HSE06 on r2SCAN geometries gives an In atom (bonded to 7 O; 3.60 Å from the defect) at an O vacancy (charge 0; the missing O was bonded to 1 In and 2 Zn; nearest metals Zn at 1.6 Å, Zn at 1.6 Å, In at 1.8 Å, In at 3.1 Å and In at 3.6 Å) in amorphous oxide of In and Zn in the atomic ratio 5:1 (remark: such values missed their lab check, which had only other elements; a learned potential made the glass) a ¹¹⁵In nuclear quadrupole coupling constant (C_Q) of -273 MHz.
DD-PBE0 on HSE06 geometries predicts that an Y dopant on a Hf site next to Si on the Hf site (YHf–SiHf) in hafnon (hafnium silicate) (charge 0, spin 1/2, about Cs symmetry, nucleus: Si with 4 O at 1.59 to 1.70 Å, 1.7 Å from the atom with the most spin) (remark: a lower, rearranged state exists) has a Voronoi spin population of the atom of -0.006 electrons.
HSE06 predicts that a Bi dopant on a W site (BiW) in tungsten trioxide (space group P2₁/c) has a distance between Bi and its nearest neighbor O in the +3 charge state of 1.96 Å, a bismuth displacement from the lattice site in the +3 charge state of 0.50 Å, a distance between Bi and its nearest neighbor O in the +1 charge state of 2.11 Å, a bismuth displacement from the lattice site in the +1 charge state of 0.43 Å, a distance between Bi and its nearest neighbor O in the -1 charge state of 1.98 Å and a bismuth displacement from the lattice site in the -1 charge state of 0.07 Å.
PBEsol gives the band of the twist of NH2 bonded to two Hf (mixed with the wag of NH2 bonded to two Hf; one mode per cell) at the reacting site before the step N-H* + SiMe3(NMe2) → N-SiMe3* + HNMe2 on aminated monoclinic HfO₂(001) with 3.8 bridging NH₂ and 3.8 bridging OH per nm² (slab model with a cell area of 1.1 nm²) (remark: not checked against measurements; less sure, as it couples to atoms that were held) an IR band intensity per simulation cell (electric field along the surface normal) of 0.1 km/mol.
TASK gives a Si vacancy near the interface of HfO2/SiO2 on Si(001) (3.0 Å into the Si from interface 1, the upper (001) face of Si against SiO2, at a site bonded to 4 Si) (remark: one site in one model; one charge is only metastable; a nearby site is lower; a lower state of another sort isn't counted; not converged with the cell's size; the same calculation in HSE06 missed its lab check) an energy of the +1/0 charge transition level above the valence-band maximum of silicon of -0.15 eV.
PW6B95-D3(BJ)//ωB97X-D3(BJ) predicts that the gas-phase oxidative addition of HBr to PtCl₂(CO) to form PtHBrCl₂(CO) (remark: the same calculation in ωB97M-V missed its lab check on activation energies) has a H(TS) − H(separated reactants) at 298 K on the singlet (S = 0) surface of -8.5 kJ mol⁻¹.
RPBE on rescaled r2SCAN geometries predicts that a single O atom inserted into amorphous W₂N (average over simulation cells, zero-point energy not included) (remark: not checked against measurements; a site's energy may be too low, if the glass itself settled; a cell of the glass isn't fully settled; a most stable site has a host atom moved to another place, and a lower one may have been missed; the glass itself settled at a site, which makes this unsure; a learned potential made the glass) has a lowest site solution energy per atom referenced to gaseous O₂ in its triplet state of -2.81 eV.
r2SCAN+rVV10 predicts that rock salt GaN with Mg on 4.17% of the cation sites and Sn on 4.17% of the cation sites (stress-free, one quasi-random Ga44Mg2Sn2N48 cell) has an effective number of nearest neighbors of Ga of 6.0, an average bond length of Ga of 2.109 Å, an effective number of nearest neighbors of Sn of 6.0, an average bond length of Sn of 2.149 Å, an effective number of nearest neighbors of Mg of 6.0 and an average bond length of Mg of 2.191 Å.
HSE06-D3(BJ)//r2SCAN+rVV10 predicts that the reaction GeH3SiH3(g) + H* → SiH3* + GeH4(g) (exchange with a surface group; the molecule's Si atom gives one of its own H atoms to the leaving group, and takes the surface's) at a surface Si atom on H-saturated Si(001)-(2×1) surface (computational cell spanning 2.36 nm^2) (remark: its k-points omit Γ, so the gap may be too wide) has a theoretical thin-slab band gap including surface states before the reaction of 2.41 eV, a vacuum-referenced highest occupied level of the unreacted slab of -5.63 eV, a vacuum-aligned lowest empty level of the slab before the surface reaction of -3.22 eV, a theoretical thin-slab band gap including surface states at the transition state of 2.38 eV, a theoretical E_gap (thin slab, incl. surface states, after reaction, any gas product removed) of 2.41 eV and a highest occupied level of the slab relative to the vacuum level after the reaction and removal of any gaseous product of -5.63 eV.
harmonic transition-state theory on RPBE//rev-vdW-DF2 gives the reaction Al(dmap)(CH3)2* → Al(dmap)(CH3)* + CH3* on Al/Cu-terminated θ-CuAl2(101) (dmap: 1-dimethylamino-2-propoxide) (remark: the surface itself rearranges) a log10(k_1/s⁻¹), forward step, T = 200 °C of 4.7, a log10(k_1/s⁻¹), forward step, T = 300 °C of 5.9, a log10(k_1/s⁻¹), forward step, T = 400 °C of 6.7, a log10 of the backward rate constant in site⁻¹ s⁻¹ at 300 °C and unit coverages of 3.1 and a log10 of the reactive sticking coefficient at 300 °C of -11.1.
dielectric-dependent r2SCAN hybrid on r2SCAN geometries predicts that Li_i at the As core of the perfect 60° dislocation in gallium arsenide (space group F4̄3m) (Burgers vector 1/2⟨110⟩, line along ⟨110⟩, glide plane (111), core structure: glide set, with a 5/7 ring and a single period, one defect per 16.0 Å of line) (remark: the same calculation in r2SCAN missed its lab check in Si; includes the potential of a charged line, which depends on the cell) has a binding energy to the dislocation in charge state +1 (positive = attractive) of 0.66 eV.
r2SCAN with HSE06 band edges gives a Re dopant on a Zn site (ReZn) in ordered inverse spinel zinc orthostannate (space group P4₁22) (Wyckoff 4a site, 6-fold coordinated by O, mean neighbour distance 2.13 Å) (remark: an unsure finite-size correction; such peaks were too low in GaN) a peak emission energy E_em for electron capture at charge +3 (if radiative) of 1.27 eV.
rev-vdW-DF2 predicts that the band of the W-Cl stretch of Cl bonded to W (one mode per cell) at the reacting site after the step WCl4* → WCl3* + Cl* (earlier: WCl5 dissociates at its bond to Cl) on bare Ru(0001) surface (slab model with a cell area of 1.0 nm²) (remark: such values missed their lab check in r2SCAN+rVV10; the product may have lower forms) has a band position (harmonic approximation) of 342 cm^-1.
RPBE//r2SCAN+rVV10 gives the etch step (*Ge)GeBr3 + Br2(g) → *GeBr + GeBr4(g) (Br2 breaking the last Ge-Ge back bond) on Ge(111):H (1 H per top Ge) (lateral cell size: 1.25 nm²) (remark: not checked against measurements) a ΔE (separated reactants → separated products) of -1.96 eV.
harmonic transition-state theory on r2SCAN+rVV10//rev-vdW-DF2 predicts that the elementary step SiCH₃* + * → CH₃* + Si* on Pt(111) (remark: the same calculation in rev-vdW-DF2 missed its lab check on barriers) has a log10(k_1/s⁻¹), forward step, T = 200 °C of -4.7, a log10(k_1/s⁻¹), forward step, T = 300 °C of -1.7, a log10(k_1/s⁻¹), forward step, T = 400 °C of 0.4 and a log10 of the backward rate constant in site⁻¹ s⁻¹ at 300 °C and unit coverages of 4.6.
r2SCAN+rVV10 gives one Kr atom in amorphous Ta2O5 (at one cell's bottleneck, in a ring of 6 Ta and 6 O atoms, centred 1.97 Å from the nearest atom of the undisturbed glass, closest contact Kr to O 2.75 Å) (remark: not checked against measurements; a learned potential made the glass; bonds of the glass change) a percolation barrier for permeation through the glass, measured from the free gas of 2.11 eV, an E_TS − E_min for diffusion (TS: highest point of the easiest path through the glass, min: lowest-energy site) of 2.01 eV and a permeation-barrier zero-point correction ΔE_ZPE of 0.02 eV.
HSE06 gives the H interstitial at SiO₂/polar GaN interfaces (a-SiO₂ on Ga-face GaN(0001), interface 1, 1.8 Å into the a-SiO₂, 1 O neighbours for q = +1, 1 Si for q = -1) (remark: one site in one model; includes a wider rearrangement of the stack; the H stays a proton, with its electrons on the stack's own atoms; its depth differs with its charge; this method missed its lab check) a spacing of the (q/q−1) and (q+1/q) charge transition levels, U_eff = ε(q/q−1) − ε(q+1/q), at q = 0 of -1.74 eV.
LAK on r2SCAN geometries predicts that an O atom (bonded to 2 Ga and 1 Zn; 3.09 Å from the defect) at an O vacancy holding one H (charge +1; as H on metal; the missing O was bonded to 3 Ga; nearest metals Ga at 1.7 Å, Ga at 1.8 Å, Ga at 2.6 Å, Ga at 3.3 Å and Ga at 3.4 Å) in amorphous oxide of Ga and Zn in the atomic ratio 5:1 (remark: such values missed their lab check; a learned potential made the glass; includes a lasting rearrangement of the glass) has a C_Q(¹⁷O) of 4.73 MHz.
r2SCAN+rVV10 predicts that a surface Al atom (bonded to 3 O, and to C of the adsorbate; 0.3 Å above the adsorbate-free surface's top heavy atom) beside intact adsorbed CF2 on bare α-Al₂O₃ (0001) substrate (0.73 nm⁻² coverage) (remark: at best metastable, as a reacted form is lower) has an Al-O bond length (min) of 1.70 Å, a d_max(Al–O) of 1.76 Å and an Al(surface)-C(adsorbate) bond distance of 2.02 Å.
transition-state theory on HSE06-D3(BJ)//r2SCAN+rVV10 predicts that the etch step (*CH2)Si(CH3)3 + H2O(g) → *CH3 + Si(CH3)3(OH)(g) (H2O breaking the last Si-C back bond) on α-cristobalite SiO₂(101) at a single-silanol coverage of 4.9 groups/nm² (lateral cell size: 1.63 nm²) (remark: r2SCAN+rVV10 missed its lab check on barriers) has a common logarithm of the rate in s⁻¹ per empty site for crossing the barrier from the gas at 1 Torr and 25 °C of -26.3, a common logarithm of the rate in s⁻¹ per empty site for crossing the barrier from the gas at 1 Torr and 250 °C of -14.7, a common logarithm of the rate in s⁻¹ per empty site for crossing the barrier from the gas at 1 Torr and 600 °C of -8.4, a log base 10 of the per-second reaction rate constant of the adsorbed species at 25 °C of -24.8, a log base 10 of the per-second reaction rate constant of the adsorbed species at 250 °C of -9.3 and a log base 10 of the per-second reaction rate constant of the adsorbed species at 600 °C of -1.0.
LC-ωPBE-D3(BJ)/SMD//B3LYP-D4 gives the cleavage of the Ge–O bond by aqueous F⁻ in the Ge(OH)₃-OGe(OH)₃ cluster model of GeO₂ (no explicit water beyond the model, etchant concentration 1 mol·L⁻¹, associative mechanism) (remark: this method missed its lab check; with so few waters the separated reactants lie too high, so the etchant seems too reactive) a relative Gibbs energy of the pre-reactive complex (25 °C, separated reactants as zero) of -54.8 kJ mol⁻¹, a relative Gibbs energy of TS1 (Ge-F formation, 25 °C, separated reactants taken as zero) of -48.2 kJ mol⁻¹, a ΔG of the adduct intermediate with respect to the separate reactants at 25 °C of -69.7 kJ mol⁻¹ and a ΔG(separated reactants → product complex) at 25 °C of -20.1 kJ mol⁻¹.
PBEsol predicts that the band of the symmetric Si-Cl stretch of Cl bonded to Si (the 2nd highest in wavenumber of 3 such; one mode per cell) at the reacting site before the step O-H* + O-Si(SiCl3)Cl2* → (O)2Si(SiCl3)Cl* + HCl (earlier: Si2Cl6 binds at O-H and loses Cl as HCl; SiCl3 = trichlorosilyl) on InGaZnO₄ (amorphous, surface OH: 6.9 nm⁻²) (slab model with a cell area of 1.2 nm²) (remark: not checked against measurements; one small patch, and a learned potential made the glass) has an IR band intensity per simulation cell (electric field along the surface normal) of 17 km/mol.
r2SCAN+rVV10 predicts that a short-circuited Ir(111)/wurtzite Al₀.₆₇Sc₀.₃₃N(0001)/Ir(111) capacitor (8 cation planes thick, ordered alloy with zigzag chains of the rarer cation, fcc Ir strained to fit the film, abrupt single-domain model, polarized from bottom to top, with one N moved from the film's outermost layer into the electrode at the bottom interface, one per 55 Å², neutral cell, planes counted from the interface that the polarization points away from) (remark: not checked against measurements) has an energy shift of the bands in cation layer 1 upon defect formation (E_F set to zero) of -0.31 eV, an energy shift of the bands in cation layer 2 upon defect formation (E_F set to zero) of -0.06 eV, an energy shift of the bands in cation layer 3 upon defect formation (E_F set to zero) of 0.02 eV, an energy shift of the bands in cation layer 4 upon defect formation (E_F set to zero) of 0.01 eV, an energy shift of the bands in cation layer 5 upon defect formation (E_F set to zero) of 0.00 eV and an energy shift of the bands in cation layer 6 upon defect formation (E_F set to zero) of -0.01 eV.
HSE06 predicts that Hf on Al's site next to interstitial N in wurtzite AlN (space group P63mc) (charge +1, spin 1/2, about C1 symmetry, nucleus: N with 1 N at 1.34 Å, 1 Al at 1.80 Å and 1 Hf at 2.05 Å, part of the defect and with the most spin) has a spin-up minus spin-down p occupation in the atom's PAW sphere of 0.373 electrons.
LAK on r2SCAN geometries gives an In atom (bonded to 5 O; 3.99 Å from the defect) at an O vacancy holding two H (charge 0; as two H on metals; the missing O was bonded to 4 Zn; nearest metals Zn at 1.9 Å, Zn at 1.9 Å, Zn at 1.9 Å, Zn at 2.2 Å and Ga at 3.5 Å) in non-crystalline In–Ga–Zn oxide with [In]:[Ga]:[Zn] = 5:1:6 (remark: such values missed their lab check, which had only other elements; a learned potential made the glass) a ¹¹⁵In nuclear quadrupole coupling constant (C_Q) of 199 MHz.
RPBE on r2SCAN geometries gives vacancy-mediated Be diffusion in molybdenum mononitride (space group Pnma) (on the Mo site, paired with a V_Mo, axes b < c < a) (remark: not checked against measurements; the perfect host can distort, which makes this less sure; a structure wasn't relaxed in its final electronic state; activation energies built on it missed their lab check) a diffusion barrier along [010] of 2.92 eV, an upper limit on the migration energy for diffusion in all three dimensions of 3.20 eV and an E_saddle,max (solute hops) − E_min (solute–vacancy pair) of 2.92 eV.
rev-vdW-DF2 gives AlHF₂ adsorbate on NiAl(100), Al-terminated (remark: this method missed its lab check) a ΔE_ads (negative for stable adsorption) of -2.51 eV and a formation energy, ΔE_form, using solid Al, HF gas and H₂ gas as references of -4.71 eV.
RPBE gives P on Si's site near Si on Ti's site in TiSi2 (space group Fddd) (with a the shortest axis and c the longest) (remark: not checked against measurements) a formation energy relative to that of off-center P on Ti's site of -0.31 eV.
LDA predicts that TiO₂:Be,Sb (rutile, 1 Be_Ti + 2 Sb_Ti in 16 f.u.) (lowest-energy arrangement identified, zero stress, space group P1, ideal rutile cell setting with a ≤ b) (remark: the same calculation in r2SCAN+rVV10 missed its lab check; the rutile cell is partly reconstructed; the rutile cell can't hold a distortion that may lower it; the cell is polar, so this may be a frozen ferroelectric's response; undoped rutile TiO2 comes out much too soft) has a frequency of the a-polarised soft phonon of 81 cm^-1, a soft-mode frequency ω_s in the b direction of 90 cm^-1, a wavenumber of the soft transverse optical phonon polarised along c of 83 cm^-1, a fractional soft-mode contribution to ε_ion along a of 0.32, a ratio of the soft-mode dielectric strength to the ionic permittivity along b of 0.29 and a soft-mode fraction of the ionic dielectric constant along c of 0.42.
r2SCAN-D4//ωB97X-D3(BJ) predicts that the reactant complex of the gas-phase reaction CoCp(CO) + Si(OOH)(OSiH3)3 → CoH(OOSi(OSiH3)3)Cp(CO) (triplet; second reactant: a molecular model of a hydroperoxide; surface modeled: silica) (remark: not checked against measurements) has a ΔH(298 K) relative to separated reactants of -45.5 kJ mol⁻¹.
r2SCAN+rVV10 gives the etch step (*GeH)(*Si)2Si(OH) + HF(g) + HF(g) → (*Si)2SiF(OH) + *GeH2 + HF(g) (HF breaking the Si-Ge dimer bond, with a second HF as the proton's relay) on Si0.5Ge0.5(100), with OH on each dimer's Si and H on its Ge, on alternate sides of the row (at the Si that starts bonded to O at 1.66, Si at 2.35, Si at 2.36 and Ge at 2.47 Å, whose 2.47 Å bond breaks, 1.22 nm² cell) (remark: this method missed its lab check on barriers; a higher saddle may lie on the way; one random arrangement of the alloy) an activation energy from the adsorbed state of 1.55 eV, a transition-state energy relative to the separated reactants of 0.09 eV and a ΔE‡_rev (adsorbed products → TS) of 2.07 eV.
HSE06 predicts that fluorine substituting for oxygen in amorphous indium gallium zinc oxide (In:Ga:Zn = 1:4:1) (remark: a learned potential made the glass; not checked against measurements; a lower hop is often missed; one hop doesn't show how mobile it is) has a standard deviation across sites of the lowest single-hop activation energy of F, charge +1 of 0.61 eV.